Calculations on the reactant complex of the gas-phase abstraction Ti(CH3)2Cp2 + O → Ti(CH2)(CH3)Cp2 + OH (triplet state) with ωB97X-D3(BJ) yield a carbon–hydrogen distance for the bond that the reaction cleaves of 1.10 Å, a Mayer bond order of the C–H bond broken in the reaction of 0.93, an O–H distance (bond formed in the reaction) of 2.49 Å and a Mayer bond index of the O-H bond that the reaction creates of 0.00.
Calculations on the reactant complex of the gas-phase abstraction Rh(MeCp)(chd) + Cl → Rh(cyclo[CH2CHCHCHCHCH])(MeCp) + HCl (doublet; chd: 1,3-cyclohexadiene) with ωB97X-D3(BJ) yield a carbon–hydrogen distance for the bond that the reaction cleaves of 1.10 Å, a Mayer bond order of the C–H bond broken in the reaction of 0.91, a Cl–H distance (bond formed in the reaction) of 2.57 Å and a Mayer bond index of the Cl-H bond that the reaction creates of 0.03.
Calculations on the reactant complex of the gas-phase abstraction Ru(MeCp)2 + Cl → Ru(cyclo[C(CH2)CHCHCHCH])(MeCp) + HCl (doublet state) with ωB97X-D3(BJ) yield a carbon–hydrogen distance for the bond that the reaction cleaves of 1.10 Å, a Mayer bond order of the C–H bond broken in the reaction of 0.94, a Cl–H distance (bond formed in the reaction) of 2.76 Å and a Mayer bond index of the Cl-H bond that the reaction creates of 0.03.
With ωB97X-D3(BJ), we obtain for the gas-phase abstraction Ir(acac)(cod) + CH3 → Ir(cyclo[CH2CH2CHCHCH2CHCHCH])(acac) + CH4 (acac: acetylacetonate, cod: 1,5-cyclooctadiene) a d(C-H) for the reacting bond of reactant 1 of 1.10 Å, a BO_Mayer(C–H) of the reacting bond in reactant 1 of 0.94, a net charge on the Ir atom in reactant 1 by Hirshfeld partitioning of 0.20 e and a q_Hirshfeld(C) at the reaction site in the first reactant of -0.07 e.
Calculations on the reactant complex of the gas-phase abstraction Mo((CH3)3CN)2(N(CH3)2)2 + H → Mo((CH3)3CN)2(CH3NCH2)(N(CH3)2) + H2 (doublet state) with ωB97X-D3(BJ) yield a carbon–hydrogen distance for the bond that the reaction cleaves of 1.11 Å, a Mayer bond order of the C–H bond broken in the reaction of 0.95, a H–H distance (bond formed in the reaction) of 2.93 Å and a H–H Mayer bond order (bond formed in the reaction) of 0.00.
With ωB97X-D3(BJ), we obtain for the abstraction TS for Al(CH3)2Cl(g) + CF3(g) → Al(CH2)(CH3)Cl(g) + CHF3(g) (on the doublet surface) an interatomic distance R(C-H) of the cleaving bond of 1.29 Å, a Mayer bond order (MBO) of the C–H bond being broken of 0.58, a r_C–H (forming bond) of 1.43 Å and a Mayer bond order (MBO) of the C–H bond being formed of 0.42.
With ωB97X-D3(BJ), we obtain for the reactant complex of the gas-phase abstraction Ru(acac)3 + OH → Ru(CH3C(O)CHC(CH2)O)(acac)2 + H2O (triplet; acac: acetylacetonate) a carbon–hydrogen distance for the bond that the reaction cleaves of 1.10 Å, a Mayer bond order of the C–H bond broken in the reaction of 0.95, an O–H distance (bond formed in the reaction) of 3.04 Å and a Mayer bond index of the O-H bond that the reaction creates of 0.00.
With ωB97X-D3(BJ), we obtain for the gas-phase abstraction B(CH3)3 + Cl → B(CH2)(CH3)2 + HCl a d(C-H) for the reacting bond of reactant 1 of 1.11 Å, a BO_Mayer(C–H) of the reacting bond in reactant 1 of 0.91 and a q_Hirshfeld(C) at the reaction site in the first reactant of -0.22 e.